First-principles data

tetragonal Pt$_3$Ga [P4/mbm], r2SCAN structure | PBEsol | mean Fermi velocity: 3.68 ×10⁵ m/s
tetragonal Nb$_5$Pd$_4$P$_4$ [I4/m], r2SCAN structure | LAK | mean Fermi velocity: 3.31 ×10⁵ m/s
orthorhombic Li$_2$In [Cmcm], r2SCAN structure, axes c < a < b | LAK | mean Fermi velocity: 9.77 ×10⁵ m/s
hexagonal SrAg$_5$ [P6/mmm], r2SCAN structure | PBEsol | mean Fermi velocity: 9.69 ×10⁵ m/s
L11 PtCu [R$\bar{3}$m], r2SCAN structure | HSE06 | mean Fermi velocity: 10.8 ×10⁵ m/s
cubic Mg$_3$Ni$_2$Ga [Fd$\bar{3}$m], r2SCAN structure | HSE06 | mean Fermi velocity: 7.70 ×10⁵ m/s
A15 V$_3$Sb, r2SCAN structure | PBEsol | mean Fermi velocity: 2.30 ×10⁵ m/s
orthorhombic Pt$_3$Ge$_2$ [Cmcm], r2SCAN structure, axes a < c < b | r²SCAN | mean Fermi velocity: 7.44 ×10⁵ m/s
trigonal tantalum heminitride (Ta$_2$N) [P$\bar{3}$m1], r2SCAN structure | r2SCAN + SOC | mean Fermi velocity: 7.89 ×10⁵ m/s
hexagonal LuCuSn [P6$_3$mc], r2SCAN structure | r2SCAN + SOC | mean Fermi velocity: 6.39 ×10⁵ m/s
fcc scandium(II) hydride, r2SCAN structure | r²SCAN | mean Fermi velocity: 6.06 ×10⁵ m/s
orthorhombic Lu$_2$ReC$_2$ [Pnma], r2SCAN structure, axes b < a < c | HSE06 | mean Fermi velocity: 5.14 ×10⁵ m/s
beta-MgPd$_3$ [Pm$\bar{3}$m], r2SCAN structure | HSE06 | mean Fermi velocity: 7.93 ×10⁵ m/s
La3TiSb5 [P63/mcm], r2SCAN structure | LAK (remark: without dispersion, so weakly bound layers or chains may lie too far apart) | mean Fermi velocity: 6.85 ×10⁵ m/s
LaRh2P2 [P4/nmm], r2SCAN structure | LAK | mean Fermi velocity: 4.34 ×10⁵ m/s
tetragonal Hf$_4$CuP [P4/mcc], r2SCAN structure | r²SCAN | mean Fermi velocity: 3.42 ×10⁵ m/s
hexagonal close-packed elemental lead, r2SCAN structure | r2SCAN + SOC | mean Fermi velocity: 11.3 ×10⁵ m/s
monoclinic Ni$_3$Te$_2$ [P2$_1$/m], r2SCAN structure, axes b < a < c | r2SCAN + SOC | mean Fermi velocity: 3.11 ×10⁵ m/s
tetragonal Hf$_2$Ni$_2$Sn [P4$_2$/mnm], r2SCAN structure | r²SCAN | mean Fermi velocity: 3.26 ×10⁵ m/s
hexagonal BaPtSb [P$\bar{6}$m2], r2SCAN structure | r2SCAN + SOC (remark: without dispersion, so weakly bound layers or chains may lie too far apart) | mean Fermi velocity: 6.62 ×10⁵ m/s
tetragonal Sr$_2$Cu$_6$P$_5$ [I4/mmm], r2SCAN structure | r²SCAN | mean Fermi velocity: 5.78 ×10⁵ m/s
CaAuGa [Pnma], r2SCAN structure, axes b < a < c | HSE06 | mean Fermi velocity: 7.57 ×10⁵ m/s
CsCl-type RhIn [Pm$\bar{3}$m], r2SCAN structure | PBEsol (remark: the lattice has imaginary phonons at 295 K in one or more functionals) | mean Fermi velocity: 6.51 ×10⁵ m/s
B27-titanium monoboride, r2SCAN structure, axes b < c < a | HSE06 | mean Fermi velocity: 5.49 ×10⁵ m/s